{"compound": "CaZrIr4Al3", "space_group": "P4/mmm", "method": "DFT-r2SCAN", "formation enthalpy [eV per atom]": -0.8}
{"compound": "AgS", "space_group": "P63/mmc", "method": "r2SCAN+rVV10", "formation enthalpy [eV per atom]": 0.0}